Computed values

Task: estimate the DFT-PBEsol result for the band of the symmetric Si-O stretch of O bonded to two Si (mixed with the motion of the slab's own bonds; rock of CH2 bonded to C and Si; one mode per cell) at the reacting site before the step O-H* + O-Si(nPr)Cl2* → (O)2Si(nPr)Cl* + HCl (earlier: Si(nPr)Cl3 binds at O-H and loses Cl as HCl) on amorphous SiO2 with a surface OH density of 4.1 nm⁻² (lateral cell size 1.5 nm²) (remark: not checked against measurements; one small patch, and a learned potential made the glass; less sure, as it couples to atoms that were held).
Answer: IR intensity per cell from the dynamic dipole normal to the surface 19 km/mol

Task: estimate the rev-vdW-DF2 result for the band of the symmetric Ru-Al stretch of Al bonded to C, O and three Ru (mixed with the skeletal bend at Al bonded to C, O and three Ru; motion of the slab's own bonds; one mode per cell) at the reacting site after the step AlMe2(OiPr) → AlMe(OiPr)* + Me* on bare Ru(0001) surface (lateral cell size 1.0 nm²) (remark: not checked against measurements; the product may have lower forms).
Answer: IR intensity per cell from the dynamic dipole normal to the surface 5.3 km/mol